PET-MAD-S 1.6 (machine-learned potential) gives SrGeF in R-3m a lowest optical phonon at the zone centre (negative if imaginary) of 89.65 cm⁻¹.

DFT (r2SCAN) predicts that a LaPdZnGe<sub>2</sub>(100) slab in I-4m2 (6.3 Å film) (remark: doubtful: the cell's symmetry or starting geometry may have kept it from a lower structure) has a surface energy of 1.31 J/m².

hybrid DFT (HSE06) gives SrNi<sub>4</sub>Cu<sub>8</sub> in I4/mmm an energy of formation of 0.04 eV per atom.

PET-OMAD-S (machine-learned potential) gives a Ba<sub>2</sub>SnBi<sub>2</sub>(100) slab in P4/mbm (21.0 Å film) (remark: doubtful: the cells may differ in a second way, such as a distortion that only some of them made, so their differences needn't come from the stated change) a surface energy of 0.32 J/m².

hybrid DFT (HSE06) gives neutral H at an interstitial site in Sr<sub>2</sub>SnSb<sub>2</sub> in P4/mbm (30-atom cell, from the pure elements) (remark: doubtful: it includes the strain energy of another functional's geometry) a defect formation energy of 0.14 eV.

mBJ gives Na<sub>3</sub>Ba<sub>3</sub>AsSb<sub>2</sub> in P-62m a mean electron mass of 0.44 electron masses.

DFT (r2SCAN) predicts that a neutral Ti vacancy (next to 4 C and 2 N) in Ti5CN4 in I4/mmm (50-atom cell) has a mean outward shift of the defect site's first shell of neighbours of 0.055 Å and a largest shift of a host atom of 0.106 Å.

DFT-PBEsol predicts that Pb4CdSe2Te3 in Cm has an energy of formation of -0.40 eV per atom.